Computed values

Crystal, Symmetry, Case, Functional, Remark, Isotropic component of the germanium-73 hyperfine tensor [MHz], Uniaxial part (A∥ − A_iso)/2 of the Ge-73 hyperfine tensor [MHz]
diamond-cubic Ge, Fd-3m, "zinc interstitial, at the measured lattice, charge +1, spin 1/2, about Td symmetry, nucleus: Ge with 4 Ge at 2.45 to 2.51 Å and 1 Zn at 2.57 Å, 2.57 Å from the atom with the most spin, mean of 4 alike", DD-PBE0 on HSE06 geometries, probably depends on the cell's size; the isotropic part lacks core polarization, -31.2, 0.10
quartz-type GeO2, -, "hafnium on the germanium site neighboring silicon on the germanium site, charge +1, spin 1/2, about C1 symmetry, nucleus: Ge with 4 O at 1.73 to 1.76 Å, 3.48 Å from the atom with the most spin", HSE, "HSE06, which gave the structure, may spread the hole too far; the isotropic part lacks core polarization", 3.06, -0.10
zinc-blende Si0.5Ge0.5, -, "yttrium on the silicon site, an ordered alloy, charge 0, spin 1/2, about Cs symmetry, nucleus: Ge with 4 Si at 2.39 to 2.42 Å, 3.19 Å from the atom with the most spin, mean of 2 alike", PBEsol on HSE06 geometries, "sensitive to the k-mesh; rough, as it's sensitive to the k-mesh; the isotropic part lacks core polarization", -3.00, -0.50